Computed values

r²SCAN on HSE06 geometries gives the La-H pair (La_Zr–Hᵢ) in zircon-type ZrSiO₄ (charge +1, spin 1/2, about C1 symmetry, nucleus: Si with 4 O at 1.61 to 1.67 Å, 2.99 Å from the atom with the most spin) (remark: this charge is never the stable one; the isotropic part lacks core polarization) an isotropic hyperfine constant a(²⁹Si) of 14.1 MHz and a b(²⁹Si) (A∥ = a + 2b) of -0.47 MHz.

r²SCAN on HSE06 geometries predicts that the Mg-C pair (Mg_Si–Cᵢ) in 4H-SiC (4H polytype, charge +1, spin 1/2, on the quasi-cubic site of Si, about Cs symmetry, nucleus: Si with 4 C at 1.87 to 1.95 Å, 3.04 Å from the atom with the most spin, mean of 2 alike) (remark: the isotropic part lacks core polarization) has an isotropic hyperfine constant a(²⁹Si) of -13.6 MHz and a b(²⁹Si) (A∥ = a + 2b) of -2.26 MHz.

r²SCAN on HSE06 geometries predicts that the Al-Ti pair (Al_Si–Ti_Hf) in HfSiO₄ (space group I4₁/amd) (charge 0, spin 1/2, about Cs symmetry, nucleus: Si with 4 O at 1.61 to 1.64 Å, 3.88 Å from the atom with the most spin) (remark: the isotropic part lacks core polarization) has an isotropic hyperfine constant a(²⁹Si) of 1.26 MHz and a b(²⁹Si) (A∥ = a + 2b) of -0.19 MHz.

PBEsol on HSE06 geometries predicts that the Ir interstitial in beta-Si₃N₄ (charge +2, spin 1/2, about Ci symmetry, nucleus: Si with 4 N at 1.72 to 1.81 Å, 3.45 Å from the atom with the most spin, mean of 2 alike) (remark: the isotropic part lacks core polarization) has an isotropic hyperfine constant a(²⁹Si) of 1.38 MHz and a b(²⁹Si) (A∥ = a + 2b) of -0.26 MHz.